First-principles data

a-InGaZnO4 obtained at a quenching rate of 3 K ps⁻¹, In atom (bonded to 5 O; 3.34 Å from the defect) at interstitial H (charge -1; as H on metal; nearest metals Ga at 1.7 Å, Zn at 1.8 Å, Ga at 2.5 Å, In at 2.9 Å and In at 3.2 Å)
functional: DFT (r2SCAN)
remark: such values missed their lab check, which had only other elements; a learned potential made the glass; usually not the lowest form at this charge
quadrupole coupling C_Q of ¹¹⁵In: 338 MHz
field-gradient asymmetry η: 0.58

gas-phase EI fragmentation SiH2FCl + e⁻ → [SiH2F]⁺ + Cl + 2e⁻
functional: PBE0-D3(BJ)//ωB97X-D3(BJ)
remark: not checked against measurements
thermochemical threshold energy at 0 K: 12.98 eV